Calculated properties

Compound & System & Functional & Remark & Result \\
\hline
gaseous ScCl & name: scandium monochloride & ωB97M-V//ωB97X-D3(BJ) & a ground state's spin is unsure; spin-contaminated; not a one-electron transition, so may not be a spectrum's first strong band & Sc 4s contribution to the hole orbital after ionisation without geometry relaxation 64 %; Sc 3d contribution to the hole orbital after ionisation without geometry relaxation 24 %; hole-orbital weight outside the occupied free-atom shells (vertical ionization) 12 %; root-mean-square radius of the orbital emptied on vertical ionisation 1.8 Å \\
gaseous Sc(MeCp) & name: (methylcyclopentadienyl)scandium & ωB97M-V//ωB97X-D3(BJ) & - & Sc 4s contribution to the hole orbital after ionisation without geometry relaxation 86 %; hole-orbital weight outside the occupied free-atom shells (vertical ionization) 10 %; root-mean-square radius of the orbital emptied on vertical ionisation 2.1 Å \\
gaseous ScF2 & name: scandium difluoride & ωB97M-V//ωB97X-D3(BJ) & - & Sc 4s contribution to the hole orbital after ionisation without geometry relaxation 59 %; Sc 3d contribution to the hole orbital after ionisation without geometry relaxation 25 %; hole-orbital weight outside the occupied free-atom shells (vertical ionization) 15 %; root-mean-square radius of the orbital emptied on vertical ionisation 1.8 Å \\